DFT results

Within RPBE//r2SCAN+rVV10, the reaction Si* + F* + Al(CH3)3(g) → Si(CH3)* + AlF(CH3)2(g) at a top Si atom (originally bonded to 3 N and 1 F) on Si3N4(0001) (beta phase) with surface concentrations of 6.0 × 10¹⁴ F/cm² and 6.0 × 10¹⁴ NH/cm² (1.50 nm² cell) (remark: not checked against measurements) is found to have a ligand uptake energy (negative = exothermic) of -0.28 eV. Within r2SCAN+rVV10, an isolated Cu adatom on one Ru layer pseudomorphic with Ir(111) (remark: the program warned about an electronic state; the added element's arrangement is assumed) is found to have an adatom–Ru bond length (shortest) at the lowest-barrier diffusion transition state of 2.41 Å, a Δz from the clean surface's topmost atom, at the saddle point of the hop with the lowest activation energy of 1.93 Å, a Bader charge at the saddle point for the most favorable hop of 0.09 e and a magnitude of the adatom's Hirshfeld spin moment at the transition state of the lowest-barrier hop of 0.00 Bohr magnetons. Within transition-state theory on r2SCAN+rVV10, the reaction [C5H7O2]* + Mo(CO)6 → [C5H7O2]Mo(CO)5* + CO at a full inhibitor layer of acetylacetone (enol) (bound by Hacac + OH* → C5H7O2* + H2O; 3.6 per nm²), less one molecule per cell, on amorphous Al2O3 with 7.2×10¹⁴ OH/cm² (1.11 nm² cell, gas at 10 Pa) (remark: not checked against measurements; one patch of a glass that a learned potential made; the slab has a lower form; with estimated vibrations) is found to have an Arrhenius activation energy for reaction from the adsorbed state (250 °C) of 1.27 eV, a log10(A / s⁻¹) for the reaction from the adsorbed state at 250 °C of 13.3, a base-10 logarithm of the unimolecular rate constant from the adsorbed state in s⁻¹ at 250 °C of 1.1, a log10 of the reverse rate constant in s⁻¹ at 250 °C of 8.1 and a log10 of the reactive sticking coefficient at 250 °C of -11.6. an O vacancy holding one H in amorphous In-Ga-Zn oxide (In:Ga:Zn = 3:2:1) was studied in HISS (remark: a learned potential made the glass; not checked against measurements; leaves out levels buried in the valence band; some of its traps are shallow in r2SCAN, and may ionise in a larger cell), where its σ(occupied KS defect level) over sites, q = -1 equals 0.50 eV. The N(i) defect in Si2V (space group P6222, No. 180) was studied in PBEsol + defect scattering theory (remark: not checked against measurements; only the initial slope, as a whole at.% may add far less), where its average residual resistivity per at.% over crystal directions, dilute limit equals 48.9 μΩ cm per at.%. an O vacancy near the interface of SiO2 on Si3N4 (4.1 Å into the amorphous SiO2 from interface 2, at a site bonded to 2 Si) was studied in hybrid DFT (HSE06) (remark: one site in one model; a metastable level; not converged with the cell's size; this method missed its lab check; includes rebonding), where its mass-weighted displacement ΔQ between charge states 0 and -1 equals 16.0 amu^½ Å. Within r2SCAN+rVV10, a free-standing (110)-cut membrane of rutile-structured GeO2 (P42/mnm) comprising 2 cationic layers (bare) (remark: not checked against measurements) is found to have an average bond length of 2-fold coordinated surface O of 1.78 Å, a mean net Bader charge of surface O coordinated to 2 metal atoms of -1.21 e, an average bond length of 3-fold coordinated surface O of 1.92 Å and a mean net Bader charge of surface O coordinated to 3 metal atoms of -1.27 e. Cr on Si's site in alpha-quartz SiO2 (space group P3221) (charge 0, spin 1, about C2 symmetry, nucleus: O with 1 Si at 1.62 Å and 1 Cr at 1.74 Å, 1.74 Å from the atom with the most spin, mean of 2 alike, the lower in isotropic coupling's size of 2 such) was studied in r2SCAN on HSE06 geometries, where its C_Q(¹⁷O) equals -4.26 MHz and its spin density integrated over the atom's Voronoi cell equals 0.052 electrons. Within r2SCAN-D4//ωB97X-D3(BJ), gaseous Mo(NtBu) (name: (tert-butylimido)molybdenum) (remark: not checked against measurements; a ground state's spin is unsure) is found to have a vertical ionization energy of 5.54 eV, an adiabatic ionization energy of 5.52 eV, an electron affinity at the fixed neutral geometry of 0.62 eV and an adiabatic electron affinity E_ea of 1.02 eV. Within r2SCAN+rVV10, the reaction SiMe(NMe2)3 → SiMe(NMe2)2* + NMe2* (SiMe(NMe2)3 = tris(dimethylamino)(methyl)silane) on amorphous HfO2 with 6.7×10¹⁴ OH/cm² (1.19 nm² cell) (remark: not checked against measurements; one patch of a glass that a learned potential made; other bonds change too) is found to have an adsorbed-product state energy with respect to the isolated reactants of -1.02 eV. HF2⁻-mediated Ge–Si bond scission in the SiGe model cluster GeH(OH)2-SiH3 in water (3 further explicit waters, etchant at 1 mol/L, direct path with no adduct) was studied in PBE0-D3(BJ)/SMD//B3LYP-D4 (remark: this method missed its lab check; ωB97M-V's barriers for Ge and SiGe are far above those from measured etch rates), where its Gibbs free energy barrier at 25 °C (largest rise from the reactants or any preceding minimum) equals 141.6 kJ/mol and its log10(k_Eyring/s⁻¹) per bond at 25 °C with 1 mol/L etchant equals -12.0. Within r2SCAN molecular dynamics, one impact of a neutral 14.3 eV Xe atom on adsorbate-free Pt(111) (incident at 45° from the normal, on a line that passes 1.31 Å from Pt at the top and 1.61 Å from Pt at the top, slab at 0 K, depths below the host's highest atom, negative above it) (remark: one trajectory, not a mean) is found to have a projectile KE after 1.3 fs of 14.37 eV, a projectile KE after 16.5 fs of 14.41 eV, a projectile KE after 30.6 fs of 14.42 eV, a projectile KE after 44.7 fs of 14.29 eV, a projectile KE after 59 fs of 13.63 eV and a projectile KE after 73.9 fs of 11.93 eV.